We ran DFT-PBE on CNbSnV (#25) (at 10 GPa) and found that its lattice constant a is 2.923 Å, its lattice constant b is 3.006 Å, its lattice constant c is 7.385 Å, its density is 7.027 g/cm³, its mean distance to the nearest neighbour is 2.149 Å and its mean distance from the Nb site to its 8 nearest neighbours is 2.857 Å.
We ran DFT-PBE on Co$_2$RhSc$_3$Sn$_3$ (#189) and found that its lattice constant a is 7.394 Å and its lattice constant c is 3.473 Å.
When La2Ni2Tl (Pbam) is calculated with DFT-PBE, the lattice constant a is 7.728 Å, the lattice constant b is 15.59 Å and the lattice constant c is 3.872 Å.
When LaNaO$_6$Zr$_2$ (#121) (+1% biaxial strain in the (001) plane) is calculated with DFT-PBE, the lattice constant a is 5.783 Å, the lattice constant c is 8.319 Å, the density is 5.256 g/cm³, the mean distance to the nearest neighbour is 2.194 Å, the shortest distance from Na to its first shell of neighbours is 2.688 Å and the longest distance from Na to its first shell of neighbours is 2.892 Å.
We ran DFT (LDA) on GeMg$_2$O$_6$Ti (#146) (-2% biaxial strain in the (0001) plane) and found that its lattice constant a is 4.874 Å, its lattice constant c is 13.81 Å, its density is 4.649 g/cm³, its mean distance to the nearest neighbour is 1.871 Å, its shortest distance from Mg to its first shell of neighbours is 1.988 Å and its longest distance from Mg to its first shell of neighbours is 2.127 Å.
When Cd$_2$Pb$_2$SeTe$_3$ (#47) is calculated with DFT (r2SCAN), the lattice constant a is 4.373 Å, the lattice constant b is 6.295 Å, the lattice constant c is 8.770 Å, the density is 7.573 g/cm³ and the mean distance to the nearest neighbour is 3.061 Å.
When Ge$_2$N$_8$Si$_3$Sn (#6) (+2.4% biaxial strain in the (010) plane) is calculated with DFT-PBE, the lattice constant a is 8.050 Å, the lattice constant b is 3.045 Å, the lattice constant c is 8.188 Å, the density is 4.311 g/cm³, the mean distance to the nearest neighbour is 1.811 Å and the shortest distance from Sn to its first shell of neighbours is 1.988 Å.
Experiment gives CdSe (P63mc) a = 4.299, c = 7.015 Å (300 K) and a density of 5.74 g/cm³ (300 K). When wurtzite cadmium selenide is calculated with DFT-PBEsol, the lattice constant a is 4.304 Å, the lattice constant c is 7.026 Å, the density is 5.638 g/cm³ and the mean distance to the nearest neighbour is 2.634 Å.
When Al$_{10}$Ni$_2$Sc (#63) is calculated with DFT-PBE, the lattice constant a is 8.908 Å, the lattice constant b is 9.982 Å and the lattice constant c is 9.077 Å.
When Zn6SSe3Te2 (P3m1) (at 4.5 GPa) is calculated with DFT-PBE, the lattice constant a is 4.029 Å, the lattice constant c is 19.75 Å, the density is 5.482 g/cm³, the mean distance to the nearest neighbour is 2.425 Å, the shortest distance from Te to its first shell of neighbours is 2.547 Å and the longest distance from Te to its first shell of neighbours is 2.601 Å.
We ran PBE+U on BiNaO$_6$V$_2$ (#1) and found that its lattice constant a is 5.413 Å, its lattice constant b is 5.475 Å and its lattice constant c is 5.505 Å.
When Co$_3$GeIrSi$_3$ (#146) (at 1.5 GPa) is calculated with DFT-PBEsol, the lattice constant a is 6.365 Å, the lattice constant c is 7.900 Å, the density is 9.453 g/cm³, the mean distance to the nearest neighbour is 2.341 Å, the shortest distance from Si to its first shell of neighbours is 2.329 Å and the longest distance from Si to its first shell of neighbours is 2.925 Å.
When AlFeO$_5$Sr$_2$ (#46) is calculated with PBE+U, the lattice constant a is 15.09 Å, the lattice constant b is 5.793 Å and the lattice constant c is 5.562 Å.
We ran DFT-PBE on LiPdSi$_2$ (#63) and found that its lattice constant a is 3.656 Å, its lattice constant b is 18.88 Å, its lattice constant c is 3.761 Å, its density is 4.337 g/cm³ and its mean distance to the nearest neighbour is 2.517 Å.
When BiSbTe$_3$ (#160) is calculated with PBE+D3(BJ), the lattice constant a is 4.331 Å, the lattice constant c is 29.97 Å, the density is 7.300 g/cm³, the mean distance to the nearest neighbour is 3.064 Å, the shortest distance from Sb to its first shell of neighbours is 3.012 Å and the longest distance from Sb to its first shell of neighbours is 3.161 Å.
When Al$_3$As$_2$Ga$_3$N$_4$ (#38) (at 20 GPa) is calculated with DFT-PBEsol, the lattice constant a is 3.960 Å, the lattice constant b is 2.988 Å, the lattice constant c is 25.52 Å, the density is 5.455 g/cm³, the mean distance to the nearest neighbour is 1.955 Å and the shortest distance from As to its first shell of neighbours is 2.323 Å.
We ran DFT-PBEsol on Al$_3$As$_5$Ga$_3$Sb (#156) and found that its lattice constant a is 4.064 Å, its lattice constant c is 19.90 Å, its density is 4.589 g/cm³, its mean distance to the nearest neighbour is 2.466 Å, its shortest distance from Al to its first shell of neighbours is 2.460 Å and its longest distance from Al to its first shell of neighbours is 2.477 Å.
Experiment gives YTaO4 (phase not stated) a density of 7.5 g/cm³ (Nb-activated phosphor). We ran DFT (r2SCAN) on yttrium tantalate (#115) and found that its lattice constant a is 3.568 Å, its lattice constant c is 5.384 Å, its density is 8.085 g/cm³, its mean distance to the nearest neighbour is 2.099 Å and its shortest distance from Ta to another atom is 2.022 Å.
We ran DFT-PBEsol on O$_6$SnSr$_2$Zr (#225) and found that its lattice constant a is 8.186 Å, its density is 5.826 g/cm³ and its mean distance to the nearest neighbour is 2.211 Å.
When Li$_{16}$N$_8$OSb$_2$ (#148) is calculated with DFT-PBE, the lattice constant a is 6.010 Å, the lattice constant c is 25.60 Å, the density is 3.002 g/cm³, the mean distance to the nearest neighbour is 2.019 Å, the shortest distance from Sb to its first shell of neighbours is 2.030 Å and the longest distance from Sb to its first shell of neighbours is 2.032 Å.
When Cu$_4$InMn (#186) is calculated with DFT-PBE, the lattice constant a is 4.969 Å and the lattice constant c is 7.980 Å.
We ran DFT-PBE on Al$_3$GaP$_2$Sb$_2$ (#115) (+2% biaxial strain in the (001) plane) and found that its lattice constant a is 4.234 Å, its lattice constant c is 11.41 Å, its density is 3.703 g/cm³, its mean distance to the nearest neighbour is 2.530 Å, its shortest distance from Al to its first shell of neighbours is 2.455 Å and its longest distance from Al to its first shell of neighbours is 2.658 Å.
We ran DFT-PBEsol on a two-dimensional crystal of antimony triselenide and found that its lattice constant a is 3.972 Å, its lattice constant b is 9.960 Å, its mean distance to the nearest neighbour is 2.691 Å and its height between the outermost atoms is 6.016 Å.
When Ta2O5 (phase not stated) is measured, the density is 8.2 g/cm³ (given as specific gravity). We ran DFT-PBEsol on tantala (#25) and found that its lattice constant a is 3.827 Å, its lattice constant b is 7.306 Å, its lattice constant c is 6.183 Å, its density is 8.489 g/cm³, its mean distance to the nearest neighbour is 1.930 Å and its shortest distance from O to its first shell of neighbours is 1.915 Å.